Calculated properties

formula & space group & functional & ΔE_f [eV atom⁻¹] \\
\hline
Nb3Cu & P4/nmm & DFT (r2SCAN) & 0.03 \\
LiAgAl2Se4 & I-4 & HSE06+D3 & -0.97 \\
Ta9Nb4O10 & P4/mmm & DFT (r2SCAN) & -1.87 \\
LiBiSe2 & P41212 & HSEsol & -0.77 \\
Nb2SnB & P63/mmc & DFT (PBEsol) & -0.49 \\
Zr8Ta3SbO26 & Pnc2 & DFT (PBEsol) & -3.15 \\
hexagonal osmium monoboride & - & DFT (PBEsol) & -0.26 \\
Fe8Co3Ni & P-3m1 & DFT (r2SCAN) & -0.09 \\
Y6MgC3S4 & R-3m & hybrid DFT (HSE06) & -1.48 \\
Ba4SrFeW2O12 & P2/m & r2SCAN+U & -2.81 \\
MgCd(CN2)2 & R-3m & hybrid DFT (HSE06) & -0.25 \\
Cd2FeNbO6 & R3 & r2SCAN+U & -2.02 \\